Computed values

| compound | symmetry | case | method | remark | result |
|---|---|---|---|---|---|
| wurtzite aluminium nitride | P6_3mc | Zr_Al-N_i associate, charge +1, spin 1/2, about C1 symmetry, nucleus: Al with 4 N at 1.86 to 1.91 Å, 2.42 Å from the atom with the most spin | PBEsol on HSE06 geometries | the isotropic part lacks core polarization | isotropic component of the aluminum-27 hyperfine interaction 41.6 MHz; axial part b of the aluminum-27 hyperfine interaction (A∥ = A_iso + 2b) 5.59 MHz |
| HCOOH* → HCO* + OH* on ruthenium(0001) with a preadsorbed acac layer of 2.5 acac per nm² | - | 1.59 nm² cell, acac: acetylacetonate | RPBE//rev-vdW-DF2 | the reactant is unbound in this method, so this means little; the top lies below the separated reactants or products | forward barrier E_a,fwd, referenced to the adsorbed reactant -0.07 eV |